DFT results

DFT (PBEsol) gives monoclinic BeCdSe2 (No. 5) a mean electronic relative permittivity of 7.010 and a long-wavelength refractive index (mean over directions) of 2.648.
HLE16 predicts that monoclinic Sr2InBiO6 (No. 12) (remark: doubtful) has a mean electronic relative permittivity of 4.730 and a long-wavelength refractive index (mean over directions) of 2.175.
AK13 predicts that monoclinic AgVO3 (No. 8) has a mean electronic relative permittivity of 3.826 and a long-wavelength refractive index (mean over directions) of 1.956.
HLE16 predicts that trigonal FrRb2Br3 (No. 164) has a mean electronic relative permittivity of 2.085, a long-wavelength refractive index (mean over directions) of 1.444 and a birefringence (extraordinary less ordinary index) of 0.004.
EV93 gives monoclinic SiO2 (No. 5) (+0.75% uniaxial strain along [100]) a mean electronic relative permittivity of 2.010 and a long-wavelength refractive index (mean over directions) of 1.418. In the lab, unstrained SiO2 (amorphous, silica glass) shows a refractive index of 1.459 (fibre). In the lab, unstrained SiO2 (phase not stated) shows an electronic permittivity of 2.3 (from n squared).
r2SCAN+D3(BJ) gives rhombohedral Ba3Lu4O9 (No. 155) (-1% biaxial strain in the (0001) plane) a mean electronic relative permittivity of 4.044, a long-wavelength refractive index (mean over directions) of 2.011 and a birefringence (extraordinary less ordinary index) of 0.052.
r2SCAN+D3(BJ)-ATM predicts that Zn2SnSe4 (I-4) (at 3 GPa) has a mean electronic relative permittivity of 7.416 and a long-wavelength refractive index (mean over directions) of 2.723.
HLE16 gives palmierite-type Ba3P2O8 a mean electronic relative permittivity of 2.801, a long-wavelength refractive index (mean over directions) of 1.674 and a birefringence (extraordinary less ordinary index) of -0.004. Measurements on it find a refractive index of 1.514 (at 589 nm, least principal value).